reaction Rh(EtCp)(cod)* + O* → Rh(cyclo[CH2CH2CHCHCH2CHCHCH])(EtCp)* + OH* on Rh(211), cod: 1,5-cyclooctadiene by harmonic transition-state theory on r²SCAN+rVV10//rev-vdW-DF2 (remark: the same calculation in rev-vdW-DF2 missed its lab check on barriers; the slab's lower magnetic state isn't used) -> lg(kf/s⁻¹) at 200 °C, site-normalised, unit coverages -4.7, lg(kf/s⁻¹) at 300 °C, site-normalised, unit coverages -1.5, lg(kf/s⁻¹) at 400 °C, site-normalised, unit coverages 0.8, lg(k_rev/s⁻¹) at 300 °C, site-normalised, unit coverages -12.9
the first intermediate in the aqueous cleavage of the In-O bond of In(OH)F(H2O)-OIn(OH)2(H2O) (a cluster model of In2O3) by H2O2 (keeping its O-O bond), 3 further explicit waters, etchant at 1 mol/L, a path on which the metal first binds the new group; at this point: with the bond whole and a new group other than water on the metal by B3LYP-D4/C-PCM -> r(In–O_leaving) 2.181 angstrom
parallel bilayer of H-MoTe2 midway between AbA BcB and AbA CaC stacking, sites lettered from the bottom, anions in capitals by optB86b-vdW (remark: not checked against measurements; sensitive to the choice of valence shells) -> stacking energy relative to AbA BcB 22.09 meV per unit cell, van der Waals gap (distance between facing atomic planes) 3.596 angstrom
Si(100)-(2×1) surface with all dimers doubly occupied by H (one per dimer atom), recoil ejection of SiH from the surface, kick along the outward normal to the group SiH as a whole, which has 3 Si-Si bonds to the surface and whose Si lies 1.39 Å below the highest atom, 1.18 nm² cell at 0 K by r²SCAN molecular dynamics (remark: this method missed its lab check on differences between elements' cohesive energies) -> threshold recoil energy 9.39 eV, threshold recoil energy as a multiple of the removal energy without relaxation 1.32
gas-phase ligand exchange Cu(dmap)2 + BH3 → CuH(dmap) + BH2OCH(CH2N(CH3)2)(CH3), dmap: 1-dimethylamino-2-propoxide by ωB97M-V//ωB97X-D3(BJ) (remark: not checked against measurements) -> transition-state enthalpy at 298 K (relative to the separated reactants, doublet path, step 1 of 2) -138.3 kJ/mol
amorphous GaZnO_x (Ga/Zn = 1/2), O atom (neighbours Zn at 1.91 Å (which has 3 O), Zn at 1.93 Å (4 O), Zn at 1.98 Å (4 O), Zn at 2.02 Å (4 O); 3.24 Å from the defect) at an O vacancy (charge +1; the missing O was bonded to 4 Zn; nearest metals Zn at 1.8 Å, Zn at 2.0 Å, Zn at 2.1 Å, Ga at 2.9 Å and Zn at 3.0 Å) by LAK on r²SCAN geometries (remark: not checked against measurements; a learned potential made the glass; this form is never the stable one in HSE06) -> ¹⁷O isotropic hyperfine coupling constant -22.6 MHz, principal ¹⁷O HFCC (smallest in magnitude) -14.7 MHz, principal ¹⁷O hyperfine coupling constant of intermediate magnitude -14.9 MHz, largest-magnitude principal component of the oxygen-17 hyperfine interaction -38.3 MHz
reaction Al(CH3CH(CH2)CH3)(MeCp)* → Al(MeCp)* + CH3CH(CH2)CH3* on Al/Sc-terminated Al3Sc(111) by r²SCAN+rVV10//rev-vdW-DF2 (remark: the same calculation in rev-vdW-DF2 missed its lab check) -> activation energy (Ea) relative to the adsorbed reactant state 0.67 eV
a rearranged form of bare β-Ga2O3(010), after adsorbing 10.2 HBr per nm², 1.37 nm² cell by r²SCAN+rVV10 (remark: a rebuilt layer, which a real surface needn't reach) -> ⟨q_Bader⟩, added Br, CN_Ga = 1 -0.52 e, d_Br-Ga (avg.), added Br bound to 1 Ga 2.340 angstrom
amorphous InZnO_x (In/Zn = 1/5), O atom (bonded to 4 Zn; 3.27 Å from the defect) at an O vacancy (charge 0; the missing O was bonded to 4 Zn; nearest metals Zn at 1.7 Å, Zn at 1.9 Å, Zn at 2.1 Å, Zn at 2.8 Å and Zn at 2.9 Å) by DFT-r2SCAN (remark: such values missed their lab check; a learned potential made the glass; it may ionize in a larger cell) -> C_Q(¹⁷O) 1.82 MHz, EFG asymmetry parameter η 0.81
clean Mo(110) vs. a-Si3N4 bearing 4.3 NH2/nm² and 4.3 NH/nm², initial uptake of tetrakis(dimethylamido)molybdenum after the inhibitor aniline (100 Pa; a layer with a one-molecule gap in each cell wherever it stays), precursor at 10 Pa by transition-state theory on rev-vdW-DF2//r²SCAN+rVV10 (no better than guessing on published processes) (remark: this method missed its lab check on sticking probabilities; first steps on ideal surfaces, not a film's selectivity; one patch of a glass that a learned potential made; the reference surface relaxed to a lower form; the slab has a lower form; this approach missed its lab check on selectivity; uptake on Mo(110) may be too high) -> log10 of the ratio of the uptake rate on Mo(110) to that on Si3N4 at 150 °C 4.7, log10 of the ratio of the uptake rate on Mo(110) to that on Si3N4 at 250 °C 3.3, log10 of the ratio of the uptake rate on Mo(110) to that on Si3N4 at 350 °C 2.4
Sn_In-H complex near the amorphous Al2O3/bixbyite In2O3(001) interface, 0.9 Å into the bixbyite In2O3 from interface 1 by DFT-r2SCAN (remark: one site in one model; one charge is only metastable; the same calculation in HSE06 missed its lab check) -> +2/0 transition level above the VBM of bixbyite In2O3 2.60 eV
the reaction CH3C(CH2)NC(CH3)NC(CH2)CH2* → CH3C(CH)NC(CH3)NC(CH2)CH2* + H* on Cu(111) by rev-vdW-DF2 (remark: not checked against measurements) -> reaction energy E_rxn, non-interacting separate adsorbates 0.39 eV
Ge(100)-(2×1), with one H on each dimer atom, reaction Ge-H* + SiMe3(NMe2) → Ge-SiMe3* + HNMe2 (SiMe3(NMe2) = (dimethylamino)trimethylsilane), 1.28 nm² cell, gas at 10 Pa by transition-state theory on HSE06-D3(BJ)//r²SCAN+rVV10 (remark: r2SCAN+rVV10 missed its lab check on sticking probabilities) -> kB T² d ln k/dT for the reaction from the adsorbed state at 250 °C 0.94 eV, log10 of the first-order rate constant for reaction of the adsorbed species, in s⁻¹, at 250 °C 1.9, log10 of the rate constant of the reverse reaction in s⁻¹ at 250 °C 1.2, decadic logarithm of the reaction probability per incident molecule at 250 °C -10.3
tetragonal BTO (P4mm), As-for-Ba substitution (AsBa), in the growth that favours it most, with chemical potentials relative to the elements of 0 eV for As and -4.47 eV for Ba by r²SCAN with HSE06 band edges (remark: the perfect host is probably unstable at 0 K; not checked against measurements) -> E_f(q = +3, EF = E_VBM) -2.26 eV, E_f(q = +2, EF = E_VBM) -2.03 eV, E_f(q = +1, EF = E_VBM) -1.42 eV, formation energy with the Fermi level at midgap 0.24 eV
alpha-quartz silica (P3221), B–Mg defect pair (BSi–MgSi), charge -2, spin 1/2, about C1 symmetry, nucleus: Si with 4 O at 1.59 to 1.64 Å, 3.73 Å from the atom with the most spin by r²SCAN on HSE06 geometries -> ∫(ρ↑ − ρ↓) dV over the atom's Voronoi cell 0.000 electrons
reaction of the HF2⁻ anion with Ti(OH)2F–OTi(OH)3 (model compound for TiO2) that cleaves the Ti–O linkage in water, 3 further explicit waters, etchant at 1 mol/L, a path on which the metal first binds the new group by ωB97M-V/C-PCM//B3LYP-D4 (remark: this method missed its lab check; includes the metal's uptake of water; the metal may hold too few waters; forms with a further bridge, which can be much lower, were left out) -> G(reactant complex) − G(separated reactants) at 25 °C 15.0 kJ mol⁻¹, activation free energy ΔG‡ from the isolated reactants to TS1 at 25 °C (H transfer with formation of the Ti-F bond) 4.7 kJ mol⁻¹, relative free energy ΔG of IM1 at 25 °C (bond still intact, new ligand other than water at the metal centre, separated reactants taken as zero) -45.4 kJ mol⁻¹, Gibbs free energy change ΔG on going from the separated reactants to the second TS (Ti–F bond formation) at 25 °C -22.2 kJ mol⁻¹, relative Gibbs energy ΔG of INT2 (bond uncleaved, incoming non-water group bound to the metal, 25 °C, separated reactants as zero) -78.1 kJ mol⁻¹, G_rel of the 3rd TS (Ti-O bond-breaking step, T = 25 °C, zero at isolated reactants) -17.4 kJ mol⁻¹